At the PBEsol + transition-state theory with r2SCAN vibrations level, Al3Sc [Pm-3m] (0.2 at.% excess Sc) (remark: the same calculation in r2SCAN missed its lab check on diffusion in compounds; a lower path may exist) shows an Ea(Df.u., 300 °C) for net transport of whole formula units, non-tracer of 1.90 eV, a log10[Df.u. (cm² s⁻¹)] for net mass transport of complete formula units, not tracer diffusion, at 100 °C of -29.5, a log10[Df.u. (cm² s⁻¹)] for net mass transport of complete formula units, not tracer diffusion, at 300 °C of -20.5 and a log10[Df.u. (cm² s⁻¹)] for net mass transport of complete formula units, not tracer diffusion, at 400 °C of -18.1.
At the PBEsol + transition-state theory with r2SCAN vibrations level, hafnium silicide (HfSi) [Pnma] (at stoichiometry) (remark: the same calculation in r2SCAN missed its lab check on diffusion in compounds; a lower path may exist) shows an Ea(Df.u., ∥ c, 300 °C) for net transport of whole formula units, non-tracer of 6.17 eV, a log10 Dc of whole formula units (Dc in cm²/s, net transport along c, not tracer) at 100 °C of -83.0, a log10 Dc of whole formula units (Dc in cm²/s, net transport along c, not tracer) at 300 °C of -53.9 and a log10 Dc of whole formula units (Dc in cm²/s, net transport along c, not tracer) at 400 °C of -45.9.
At the r2SCAN + transition-state theory with r2SCAN vibrations level, platinum silicide (Pt2Si) [I4/mmm] (0.2 at.% Pt-rich) (remark: this method missed its lab check on diffusion in compounds; a lower path may exist) shows an Ea(Df.u., ∥ c, 300 °C) for net transport of whole formula units, non-tracer of 3.13 eV, a log10 Dc of whole formula units (Dc in cm²/s, net transport along c, not tracer) at 100 °C of -43.4, a log10 Dc of whole formula units (Dc in cm²/s, net transport along c, not tracer) at 300 °C of -28.7, a log10 Dc of whole formula units (Dc in cm²/s, net transport along c, not tracer) at 400 °C of -24.6, a frequency factor D0 for net mass transport of complete formula units along [001], not tracer diffusion of 0.07 cm²/s and a ΔV* of the net-transport diffusivity of whole formula units (not tracer), along c of 0.56 atomic volumes.
At the RPBE + transition-state theory with r2SCAN vibrations level, intermetallic ZrAl [Cmcm] (0.2 at.% Zr-rich) (remark: the same calculation in r2SCAN missed its lab check on diffusion in compounds; a lower path may exist) shows an Ea(Df.u., ∥ c, 300 °C) for net transport of whole formula units, non-tracer of 2.33 eV, a log10 Dc of whole formula units (Dc in cm²/s, net transport along c, not tracer) at 100 °C of -34.7, a log10 Dc of whole formula units (Dc in cm²/s, net transport along c, not tracer) at 300 °C of -23.7 and a log10 Dc of whole formula units (Dc in cm²/s, net transport along c, not tracer) at 400 °C of -20.7.
According to PBEsol + transition-state theory with r2SCAN vibrations, intermetallic Al3Zr [I4/mmm] (off-stoichiometric, +0.2 at.% Al, Strukturbericht D0_23) (remark: the same calculation in r2SCAN missed its lab check on diffusion in compounds; a lower path may exist) has an Ea(Df.u., ∥ c, 300 °C) for net transport of whole formula units, non-tracer of 4.94 eV, a log10 Dc of whole formula units (Dc in cm²/s, net transport along c, not tracer) at 100 °C of -66.3, a log10 Dc of whole formula units (Dc in cm²/s, net transport along c, not tracer) at 300 °C of -43.0 and a log10 Dc of whole formula units (Dc in cm²/s, net transport along c, not tracer) at 400 °C of -36.6.
At the PBEsol + transition-state theory with r2SCAN vibrations level, ZrSi [Cmcm] (0.2 at.% excess Zr) (remark: the same calculation in r2SCAN missed its lab check on diffusion in compounds; a lower path may exist) shows an Arrhenius activation energy of the b-axis mass-transport diffusion coefficient of complete formula units (not a tracer coefficient) at 300 °C of 5.64 eV, a base-10 logarithm of the formula-unit diffusion coefficient for net, non-tracer transport along [010], in cm²/s, at 100 °C of -76.8, a base-10 logarithm of the formula-unit diffusion coefficient for net, non-tracer transport along [010], in cm²/s, at 300 °C of -50.2 and a base-10 logarithm of the formula-unit diffusion coefficient for net, non-tracer transport along [010], in cm²/s, at 400 °C of -42.8.
According to RPBE + transition-state theory with r2SCAN vibrations, titanium silicide (Ti5Si3) [P6_3/mcm] (0.2 at.% Si-rich) (remark: the same calculation in r2SCAN missed its lab check on diffusion in compounds; a lower path may exist) has an Ea(Df.u., ∥ c, 300 °C) for net transport of whole formula units, non-tracer of 3.13 eV, a log10 Dc of whole formula units (Dc in cm²/s, net transport along c, not tracer) at 100 °C of -44.2, a log10 Dc of whole formula units (Dc in cm²/s, net transport along c, not tracer) at 300 °C of -29.4 and a log10 Dc of whole formula units (Dc in cm²/s, net transport along c, not tracer) at 400 °C of -25.3.
At the r2SCAN + transition-state theory with r2SCAN vibrations level, intermetallic Al2Ti [Cmmm] (stoichiometric, a < b) (remark: this method missed its lab check on diffusion in compounds; uses lower magnetic states in which it wasn't relaxed; a lower path may exist) shows an Arrhenius activation energy of the b-axis mass-transport diffusion coefficient of complete formula units (not a tracer coefficient) at 300 °C of 3.88 eV, a base-10 logarithm of the formula-unit diffusion coefficient for net, non-tracer transport along [010], in cm²/s, at 100 °C of -52.4, a base-10 logarithm of the formula-unit diffusion coefficient for net, non-tracer transport along [010], in cm²/s, at 300 °C of -34.1, a base-10 logarithm of the formula-unit diffusion coefficient for net, non-tracer transport along [010], in cm²/s, at 400 °C of -29.0, a pre-exponential factor of the net-transport (non-tracer) diffusion coefficient of whole formula units along the b axis of 1 cm²/s and an activation volume of the effective mass-transport diffusion coefficient of complete formula units, non-tracer, ∥ b of 0.96 atomic volumes.
According to PBEsol + transition-state theory with r2SCAN vibrations, intermetallic HfAl [Cmcm] (0.2 at.% Hf-rich) (remark: the same calculation in r2SCAN missed its lab check on diffusion in compounds; a lower path may exist) has an Ea(Df.u., ∥ c, 300 °C) for net transport of whole formula units, non-tracer of 2.42 eV, a log10 Dc of whole formula units (Dc in cm²/s, net transport along c, not tracer) at 100 °C of -37.3, a log10 Dc of whole formula units (Dc in cm²/s, net transport along c, not tracer) at 300 °C of -25.6 and a log10 Dc of whole formula units (Dc in cm²/s, net transport along c, not tracer) at 400 °C of -22.5.
At the PBEsol + transition-state theory with r2SCAN vibrations level, Mo5Si3 [I4/mcm] (0.2 at.% excess Si) (remark: the same calculation in r2SCAN missed its lab check on diffusion in compounds; a lower path may exist) shows an Ea(Df.u., ⊥ c, 300 °C) for net transport of whole formula units, non-tracer of 5.06 eV, a base-10 logarithm of the in-plane (basal) formula-unit diffusion coefficient for net, non-tracer transport, in cm²/s, at 100 °C of -70.8, a base-10 logarithm of the in-plane (basal) formula-unit diffusion coefficient for net, non-tracer transport, in cm²/s, at 300 °C of -46.5 and a base-10 logarithm of the in-plane (basal) formula-unit diffusion coefficient for net, non-tracer transport, in cm²/s, at 400 °C of -39.9.
At the RPBE + transition-state theory with r2SCAN vibrations level, intermetallic CuAl2 [I4/mcm] (0.2 at.% Al-rich) (remark: the same calculation in r2SCAN missed its lab check on diffusion in compounds; a lower path may exist) shows an Ea(Df.u., ∥ c, 300 °C) for net transport of whole formula units, non-tracer of 1.08 eV, a log10 Dc of whole formula units (Dc in cm²/s, net transport along c, not tracer) at 100 °C of -19.3, a log10 Dc of whole formula units (Dc in cm²/s, net transport along c, not tracer) at 300 °C of -14.2 and a log10 Dc of whole formula units (Dc in cm²/s, net transport along c, not tracer) at 400 °C of -12.8.
At the RPBE + transition-state theory with r2SCAN vibrations level, rhodium silicide (RhSi) [Pnma] (0.2 at.% Rh-rich) (remark: the same calculation in r2SCAN missed its lab check on diffusion in compounds; a lower path may exist) shows an Ea(Df.u., ∥ c, 300 °C) for net transport of whole formula units, non-tracer of 2.03 eV, a log10 Dc of whole formula units (Dc in cm²/s, net transport along c, not tracer) at 100 °C of -30.8, a log10 Dc of whole formula units (Dc in cm²/s, net transport along c, not tracer) at 300 °C of -21.2 and a log10 Dc of whole formula units (Dc in cm²/s, net transport along c, not tracer) at 400 °C of -18.6.
At the RPBE + transition-state theory with r2SCAN vibrations level, calcium silicide (CaSi) [Cmcm] (0.2 at.% Si-rich) (remark: the same calculation in r2SCAN missed its lab check on diffusion in compounds; a lower path may exist) shows an Arrhenius activation energy of the a-axis mass-transport diffusion coefficient of complete formula units (not a tracer coefficient) at 300 °C of 1.40 eV, a log10 of the mass-transport (not tracer) diffusion coefficient of whole formula units in cm²/s at 100 °C along the a axis of -22.7, a log10 of the mass-transport (not tracer) diffusion coefficient of whole formula units in cm²/s at 300 °C along the a axis of -16.0 and a log10 of the mass-transport (not tracer) diffusion coefficient of whole formula units in cm²/s at 400 °C along the a axis of -14.2.
According to r2SCAN + transition-state theory with r2SCAN vibrations, intermetallic Ni5Al3 [Cmmm] (stoichiometric, a < b) (remark: this method missed its lab check on diffusion in compounds; a lower path may exist) has an Arrhenius activation energy of the b-axis mass-transport diffusion coefficient of complete formula units (not a tracer coefficient) at 300 °C of 3.69 eV, a base-10 logarithm of the formula-unit diffusion coefficient for net, non-tracer transport along [010], in cm²/s, at 100 °C of -49.2, a base-10 logarithm of the formula-unit diffusion coefficient for net, non-tracer transport along [010], in cm²/s, at 300 °C of -31.9, a base-10 logarithm of the formula-unit diffusion coefficient for net, non-tracer transport along [010], in cm²/s, at 400 °C of -27.1, a pre-exponential factor of the net-transport (non-tracer) diffusion coefficient of whole formula units along the b axis of 4 cm²/s and an activation volume of the effective mass-transport diffusion coefficient of complete formula units, non-tracer, ∥ b of 0.82 atomic volumes.
According to RPBE + transition-state theory with r2SCAN vibrations, rhodium silicide (Rh2Si) [Pnma] (0.2 at.% Si-rich) (remark: the same calculation in r2SCAN missed its lab check on diffusion in compounds; a lower path may exist) has an Arrhenius activation energy of the b-axis mass-transport diffusion coefficient of complete formula units (not a tracer coefficient) at 300 °C of 1.19 eV, a base-10 logarithm of the formula-unit diffusion coefficient for net, non-tracer transport along [010], in cm²/s, at 100 °C of -22.2, a base-10 logarithm of the formula-unit diffusion coefficient for net, non-tracer transport along [010], in cm²/s, at 300 °C of -16.6 and a base-10 logarithm of the formula-unit diffusion coefficient for net, non-tracer transport along [010], in cm²/s, at 400 °C of -15.0.
At the PBEsol + transition-state theory with r2SCAN vibrations level, intermetallic Zr3Al [Pm-3m] (0.2 at.% Al-rich) (remark: the same calculation in r2SCAN missed its lab check on diffusion in compounds; leaves out a mechanism that could be faster; a lower path may exist) shows an Ea(Df.u., 300 °C) for net transport of whole formula units, non-tracer of 2.89 eV, a log10[Df.u. (cm² s⁻¹)] for net mass transport of complete formula units, not tracer diffusion, at 100 °C of -42.0, a log10[Df.u. (cm² s⁻¹)] for net mass transport of complete formula units, not tracer diffusion, at 300 °C of -28.3 and a log10[Df.u. (cm² s⁻¹)] for net mass transport of complete formula units, not tracer diffusion, at 400 °C of -24.5.
At the r2SCAN + transition-state theory with r2SCAN vibrations level, TiSi [Pnma] (0.2 at.% excess Ti) (remark: this method missed its lab check on diffusion in compounds; leaves out a mechanism that could be faster; a lower path may exist) shows an Ea(Df.u., ∥ c, 300 °C) for net transport of whole formula units, non-tracer of 3.60 eV, a log10 Dc of whole formula units (Dc in cm²/s, net transport along c, not tracer) at 100 °C of -50.9, a log10 Dc of whole formula units (Dc in cm²/s, net transport along c, not tracer) at 300 °C of -33.9, a log10 Dc of whole formula units (Dc in cm²/s, net transport along c, not tracer) at 400 °C of -29.2, a frequency factor D0 for net mass transport of complete formula units along [001], not tracer diffusion of 0.006 cm²/s and a ΔV* of the net-transport diffusivity of whole formula units (not tracer), along c of 0.99 atomic volumes.
At the r2SCAN + transition-state theory with r2SCAN vibrations level, intermetallic Re2Al [I4/mmm] (at stoichiometry) (remark: this method missed its lab check on diffusion in compounds; a lower path may exist) shows an Ea(Df.u., ⊥ c, 300 °C) for net transport of whole formula units, non-tracer of 5.60 eV, a base-10 logarithm of the in-plane (basal) formula-unit diffusion coefficient for net, non-tracer transport, in cm²/s, at 100 °C of -74.6, a base-10 logarithm of the in-plane (basal) formula-unit diffusion coefficient for net, non-tracer transport, in cm²/s, at 300 °C of -48.2, a base-10 logarithm of the in-plane (basal) formula-unit diffusion coefficient for net, non-tracer transport, in cm²/s, at 400 °C of -40.9, a D0 for net transport of whole formula units (not tracer), ⟂ c of 10 cm²/s and an activation volume of the effective mass-transport diffusion coefficient of complete formula units, non-tracer, ⊥ c of 1.09 atomic volumes.
At the r2SCAN + transition-state theory with r2SCAN vibrations level, hafnium silicide (HfSi2) [Cmcm] (0.2 at.% Hf-rich) (remark: this method missed its lab check on diffusion in compounds; a lower path may exist) shows an Ea(Df.u., ∥ c, 300 °C) for net transport of whole formula units, non-tracer of 2.90 eV, a log10 Dc of whole formula units (Dc in cm²/s, net transport along c, not tracer) at 100 °C of -44.5, a log10 Dc of whole formula units (Dc in cm²/s, net transport along c, not tracer) at 300 °C of -30.8, a log10 Dc of whole formula units (Dc in cm²/s, net transport along c, not tracer) at 400 °C of -27.0, a frequency factor D0 for net mass transport of complete formula units along [001], not tracer diffusion of 5e-06 cm²/s and a ΔV* of the net-transport diffusivity of whole formula units (not tracer), along c of -1.61 atomic volumes.
According to RPBE + transition-state theory with r2SCAN vibrations, intermetallic Al3Nb [I4/mmm] (D0_22 structure, 0.2 at.% excess Al) (remark: the same calculation in r2SCAN missed its lab check on diffusion in compounds; leaves out a mechanism that could be faster; a lower path may exist) has an Ea(Df.u., ∥ c, 300 °C) for net transport of whole formula units, non-tracer of 5.38 eV, a log10 Dc of whole formula units (Dc in cm²/s, net transport along c, not tracer) at 100 °C of -71.9, a log10 Dc of whole formula units (Dc in cm²/s, net transport along c, not tracer) at 300 °C of -46.6 and a log10 Dc of whole formula units (Dc in cm²/s, net transport along c, not tracer) at 400 °C of -39.5.
At the RPBE + transition-state theory with r2SCAN vibrations level, intermetallic Al3Y [P6_3/mmc] (at stoichiometry) (remark: the same calculation in r2SCAN missed its lab check on diffusion in compounds; a lower path may exist) shows an Ea(Df.u., ∥ c, 300 °C) for net transport of whole formula units, non-tracer of 4.42 eV, a log10 Dc of whole formula units (Dc in cm²/s, net transport along c, not tracer) at 100 °C of -56.9, a log10 Dc of whole formula units (Dc in cm²/s, net transport along c, not tracer) at 300 °C of -36.0 and a log10 Dc of whole formula units (Dc in cm²/s, net transport along c, not tracer) at 400 °C of -30.2.
At the r2SCAN + transition-state theory with r2SCAN vibrations level, titanium silicide (TiSi2) [Cmcm] (0.2 at.% Si-rich) (remark: this method missed its lab check on diffusion in compounds; leaves out a mechanism that could be faster; a lower path may exist) shows an Arrhenius activation energy of the a-axis mass-transport diffusion coefficient of complete formula units (not a tracer coefficient) at 300 °C of 3.75 eV, a log10 of the mass-transport (not tracer) diffusion coefficient of whole formula units in cm²/s at 100 °C along the a axis of -50.7, a log10 of the mass-transport (not tracer) diffusion coefficient of whole formula units in cm²/s at 300 °C along the a axis of -33.1, a log10 of the mass-transport (not tracer) diffusion coefficient of whole formula units in cm²/s at 400 °C along the a axis of -28.2, a D0 for net transport of whole formula units (not tracer), ∥ a of 0.8 cm²/s and an a-axis formula-unit diffusion activation volume for net mass transport, not tracer diffusion of 1.24 atomic volumes.
At the RPBE + transition-state theory with r2SCAN vibrations level, NiSi [Pnma] (0.2 at.% excess Si) (remark: the same calculation in r2SCAN missed its lab check on diffusion in compounds; a lower path may exist) shows an Arrhenius activation energy of the b-axis mass-transport diffusion coefficient of complete formula units (not a tracer coefficient) at 300 °C of 1.89 eV, a base-10 logarithm of the formula-unit diffusion coefficient for net, non-tracer transport along [010], in cm²/s, at 100 °C of -30.1, a base-10 logarithm of the formula-unit diffusion coefficient for net, non-tracer transport along [010], in cm²/s, at 300 °C of -20.9 and a base-10 logarithm of the formula-unit diffusion coefficient for net, non-tracer transport along [010], in cm²/s, at 400 °C of -18.5.
At the PBEsol + transition-state theory with r2SCAN vibrations level, Al3V [I4/mmm] (stoichiometric crystal, D022 structure) (remark: the same calculation in r2SCAN missed its lab check on diffusion in compounds; a lower path may exist) shows an Ea(Df.u., ∥ c, 300 °C) for net transport of whole formula units, non-tracer of 4.08 eV, a log10 Dc of whole formula units (Dc in cm²/s, net transport along c, not tracer) at 100 °C of -54.0, a log10 Dc of whole formula units (Dc in cm²/s, net transport along c, not tracer) at 300 °C of -34.8 and a log10 Dc of whole formula units (Dc in cm²/s, net transport along c, not tracer) at 400 °C of -29.4.